substitutional W on Co sites at the Σ11 (113)[11̄0] STGB in fluorite CoSi₂, 1.07 solute atoms per nm²; LAK + Landauer transport (remark: the same calculation in r2SCAN missed its lab check on pure metals' clean boundaries; may not be converged); specific resistance added to the clean boundary's: -0.23 fΩ m²; specific resistance: 1.83 fΩ m²; mean electron reflection probability: 59.2 %; Landauer conductance per area: 0.3239 ×10¹⁵ S/m²
S at the Σ5 [001] symmetric tilt grain boundary with (210) boundary plane in fcc Cu, substituting for Cu, 7.0 solute atoms per nm²; LAK + Landauer transport (remark: the same calculation in r2SCAN missed its lab check on pure metals' clean boundaries; the solute changed the boundary's structure); specific resistance added to the clean boundary's: 0.831 fΩ m²; specific resistance: 0.977 fΩ m²; mean electron reflection probability: 53.0 %; Landauer conductance per area: 0.5424 ×10¹⁵ S/m²
Zn at the Σ5 (210)[001] symmetric tilt grain boundary in fcc Ir, substituting for Ir, 3.03 solute atoms per nm²; r2SCAN + Landauer transport (remark: this method missed its lab check on pure metals' clean boundaries; may not be converged); specific resistance added to the clean boundary's: 0.321 fΩ m²; specific resistance: 0.777 fΩ m²; mean electron reflection probability: 61.4 %; Landauer conductance per area: 0.7906 ×10¹⁵ S/m²
C-doped Σ5 (210)[001] symmetric tilt grain boundary in bcc Mo, interstitial, 1.13 solute atoms per nm²; LAK + Landauer transport (remark: the same calculation in r2SCAN missed its lab check on pure metals' clean boundaries; may not be converged); specific resistance added to the clean boundary's: -0.001 fΩ m²; specific resistance: 0.990 fΩ m²; mean electron reflection probability: 53.6 %; Landauer conductance per area: 0.5414 ×10¹⁵ S/m²
Ti-decorated (112̄1)[11̄00] symmetric tilt grain boundary in hcp Ru, substituting for Ru, 4.77 solute atoms per nm²; LAK + Landauer transport (remark: the same calculation in r2SCAN missed its lab check on pure metals' clean boundaries; may not be converged); specific resistance added to the clean boundary's: 0.254 fΩ m²; specific resistance: 0.652 fΩ m²; mean electron reflection probability: 50.6 %; Landauer conductance per area: 0.7769 ×10¹⁵ S/m²
Σ5 (210)[001] symmetrical tilt grain boundary of CsCl-type RuAl with interstitial fluorine, 0.84 solute atoms per nm²; LAK + Landauer transport (remark: the same calculation in r2SCAN missed its lab check on pure metals' clean boundaries; may not be converged; the boundary changed form in its last relaxation); specific resistance added to the clean boundary's: 0.070 fΩ m²; specific resistance: 2.01 fΩ m²; mean electron reflection probability: 72.8 %; Landauer conductance per area: 0.3614 ×10¹⁵ S/m²
Mn substituting for Cu at the (211) twin boundary in θ-CuAl2, 1.36 solute atoms per nm²; LDA + Landauer transport (remark: the same calculation in r2SCAN missed its lab check on pure metals' clean boundaries; may include another fault beside the boundary; what a magnetic solute adds depends strongly on the functional; the functionals differ on the solute's moment; may not be converged); specific resistance added to the clean boundary's: 0.134 fΩ m²; specific resistance: 0.984 fΩ m²; mean electron reflection probability: 49.6 %; Landauer conductance per area: 0.5042 ×10¹⁵ S/m²
S substituting for Al at the Σ3 (112)[11̄0] symmetric tilt grain boundary in CsCl-type NiAl, 1.24 solute atoms per nm²; PBEsol + Landauer transport (remark: the same calculation in r2SCAN missed its lab check on pure metals' clean boundaries; may not be converged); specific resistance added to the clean boundary's: 0.17 fΩ m²; specific resistance: 0.450 fΩ m²; mean electron reflection probability: 32.1 %; Landauer conductance per area: 0.7131 ×10¹⁵ S/m²
Sc substituting for Al at the Σ11 (113)[1-10] symmetric tilt grain boundary in L12 Al3Sc, 1.81 solute atoms per nm²; PBEsol + Landauer transport (remark: the same calculation in r2SCAN missed its lab check on pure metals' clean boundaries; may not be converged); specific resistance added to the clean boundary's: -0.090 fΩ m²; specific resistance: 1.63 fΩ m²; mean electron reflection probability: 48.4 %; Landauer conductance per area: 0.2968 ×10¹⁵ S/m²
Co substituted for Ti at the (011) twin boundary in TiSi₂ (C54 structure), 0.88 solute atoms per nm², with a the shortest axis and c the longest; LAK + Landauer transport (remark: the same calculation in r2SCAN missed its lab check on pure metals' clean boundaries; the solute hardly binds there; the solute's site lies off the boundary plane; may not be converged); specific resistance added to the clean boundary's: 0.58 fΩ m²; specific resistance: 1.39 fΩ m²; mean electron reflection probability: 46.2 %; Landauer conductance per area: 0.3312 ×10¹⁵ S/m²
C interstitial at the asymmetric Σ27 (1 4̄ 1)/(1̄1 4̄ 5) grain boundary in fcc Rh (35.4° misorientation), site ranked 117 of 129 from the most stable by a learned potential, 1.09 solute atoms per nm²; LAK + Landauer transport (remark: the same calculation in r2SCAN missed its lab check on pure metals' clean boundaries); specific resistance added to the clean boundary's: 0.040 fΩ m²; specific resistance: 0.472 fΩ m²; mean electron reflection probability (incident from the (1 -4 1) grain): 53.1 %; mean electron reflection probability (incident from the (-11 -4 5) grain): 52.7 %; Landauer conductance per area: 1.120 ×10¹⁵ S/m²
H at the asymmetric 104° grain boundary (2 -3 5)/(-1 0 -1) in MnP-type NiSi, lowest arrangement found, 3.16 solute atoms per nm²; r2SCAN + Landauer transport (remark: this method missed its lab check on pure metals' clean boundaries; the solute changed the boundary's structure; may depend on the cell's size; may not be converged); specific resistance added to the clean boundary's: -0.201 fΩ m²; specific resistance: 1.74 fΩ m²; mean electron reflection probability (incident from the (2 -3 5) grain): 49.1 %; mean electron reflection probability (incident from the (-1 0 -1) grain): 52.9 %; Landauer conductance per area: 0.2938 ×10¹⁵ S/m²
interstitial O at a high-Σ asymmetric grain boundary in bcc W (Σ75, (3 4̄ 0)/(2 1̄1 10), 52.2°), site ranked 61 of 117 from the most stable by a learned potential, 0.66 solute atoms per nm²; PBEsol + Landauer transport (remark: the same calculation in r2SCAN missed its lab check on pure metals' clean boundaries); specific resistance added to the clean boundary's: 0.008 fΩ m²; specific resistance: 1.48 fΩ m²; mean electron reflection probability (incident from the (3 -4 0) grain): 56.7 %; mean electron reflection probability (incident from the (2 -11 10) grain): 57.3 %; Landauer conductance per area: 0.3840 ×10¹⁵ S/m²
C11b MoSi₂ bicrystal with P-for-Mo substitution at its (112)[11̄0] symmetric tilt boundary, 4.89 solute atoms per nm²; r2SCAN + Landauer transport (remark: this method missed its lab check on pure metals' clean boundaries; may not be converged; sensitive to the cell, as the crystal has few channels); specific resistance added to the clean boundary's: 7.8 fΩ m²; specific resistance: 22.7 fΩ m²; mean electron reflection probability: 74.7 %; Landauer conductance per area: 0.03295 ×10¹⁵ S/m²